Within transition-state theory on PBEsol with r2SCAN+rVV10's prefactor, an isolated Cu adatom at an Ta-alloyed A-type step edge on Cu(111) (Ta in alternate edge sites) (remark: the same calculation in r2SCAN+rVV10 missed its lab check on barriers; the added element's arrangement is assumed; only a scale, as the barrier is under 3 kT) is found to have a rate per path of hopping on the terrace (25 °C) of 1.6e+11 s⁻¹, a rate per path of hopping on the terrace (100 °C) of 2.6e+11 s⁻¹, a rate per path of hopping on the terrace (250 °C) of 4.7e+11 s⁻¹ and a rate per path of hopping on the terrace (400 °C) of 6.5e+11 s⁻¹.
Within transition-state theory on r2SCAN+rVV10 with PBEsol's prefactor, an isolated Rh adatom at an Zn-alloyed A-type step edge on Rh(111) (Zn in alternate edge sites) (remark: this method missed its lab check on barriers; the slab's magnetism may be an artefact; the added element's arrangement is assumed; only a scale, as the barrier is under 3 kT) is found to have a rate per path of hopping on the terrace (400 °C) of 1.6e+11 s⁻¹.